Simulation summary

Within r²SCAN+rVV10, one H2 molecule in amorphous SiO2 (low density) (transition state with closest guest–host pair H···O at 2.56 Å, in one cell's bottleneck, bounded by a ring of 10 Si plus 10 O and centred 2.84 Å from the nearest atom of the glass without the guest) (remark: the glass is a bond-switching model; the top is approximate, as no saddle converged) is found to have a harmonic vibrational frequency of the guest's highest mode with the glass atoms frozen of 4390 cm⁻¹, a 2nd highest harmonic eigenfrequency of the guest with the glass immobilised of 310 cm⁻¹, a 3rd highest guest harmonic frequency in the frozen-host approximation of 180 cm⁻¹ and a harmonic wavenumber ν̃ of the 4th highest guest mode in a rigid glass matrix of 150 cm⁻¹.